DFT results

Q: What does r2SCAN+rVV10 give for AgSbTe (Pnma, #62)?
A: The shear modulus is 9 GPa and the Young's modulus is 26 GPa.

Q: What does r2SCAN give for Co3MoN4 (I-42m, #121)?
A: The shear modulus is 51 GPa and the Young's modulus is 135 GPa.

Q: What does r2SCAN give for ScKr2F7 (P4mm, #99)?
A: The shear modulus is 11 GPa and the Young's modulus is 30 GPa.

Task: estimate the r2SCAN+rVV10 result for SrSn8 (P-3m1, #164).
Answer: shear modulus 24 GPa and Young's modulus 60 GPa